Within DFT-r2SCAN, C6H2Br2N2O (P2_12_12_1) is found to have an Eg (r2SCAN, no SOC) of 2.02 eV.
Within DFT-HSE06, MnInBr3 (manganese indium bromide) (Pnma) is found to have a calculated Eg of 2.46 eV.
Within DFT-r2SCAN, the 121Sb Mössbauer spectrum of Sr2Pd3Sb2 (strontium palladium antimonide) (C2/m) is found to have a Sb isomer shift relative to InSb of 1.15 mm/s, a quadrupole coupling eQV_zz at the Sb site of 7.46 mm/s, a zz component of the Sb electric-field-gradient tensor in its principal axis system of -17.0 ×10²¹ V/m² and an EFG asymmetry parameter η at the Sb site of 0.65.
Ra2MnNpO6 (radium manganese neptunium oxide) (Fm-3m) was studied in r2SCAN+U, where its shortest Np–O bond length equals 2.09 Å, its shortest Mn–O bond length equals 2.18 Å and its shortest Ra–O bond length equals 3.02 Å.